1. InMnVF$_6$ [#149], (11$\bar{2}$0) face, 8.2 Å thick: r2SCAN meta-GGA valence band maximum below the vacuum level 5.27 eV
2. MgBeZnTe3 [P3m1], (11-20) surface, 10.6 Å film: MS0 valence band maximum below the vacuum level 5.59 eV
3. Cs$_2$MoOF$_5$, (100) surface slab, ~10 Å slab cut parallel to {110} of the cubic parent structure, with Br occupying the outermost F sites: r2SCAN meta-GGA valence band maximum below the vacuum level 5.61 eV
4. ordered GaP$_{0.5}$As$_{0.5}$ [#166], (11$\bar{2}$0) face, 9.8 Å thick: r2SCAN+rVV10 valence band maximum below the vacuum level 5.16 eV
5. LaYO3 [R-3], (0001) surface, 10.2 Å film: HSE06 hybrid DFT valence band maximum below the vacuum level 3.55 eV
6. SnTiHfS6 [#146], 2D sheet, 1 layer: DFT-LDA (remark: doubtful) valence band maximum below the vacuum level 6.69 eV
7. MgZrN$_2$ [#141], (110) face, 4.7 Å thick: r2SCAN meta-GGA valence band maximum below the vacuum level 3.69 eV
8. ordered Hg$_{0.5}$Zn$_{0.5}$S, (11$\bar{2}$0) surface slab, roughly 8 angstroms thick, using the ordered phase's crystallographic axes: PBEsol+D3(BJ) valence band maximum below the vacuum level 5.88 eV
9. VTeSe$_4$ [#2], free-standing 2D crystal, 1-layer slab: rVV10 valence band maximum below the vacuum level 5.17 eV
10. Ga$_2$AlAsTe$_3$ [#8], (010) face, 10.2 Å thick: HSE06 hybrid DFT valence band maximum below the vacuum level 5.28 eV
11. AuAsTe [#12], (001) face, 13.1 Å thick: HSE06 hybrid DFT valence band maximum below the vacuum level 4.82 eV
12. AgInZrTe3 [P21/m], (010) surface, 4.1 Å film: DFT-LDA valence band maximum below the vacuum level 5.57 eV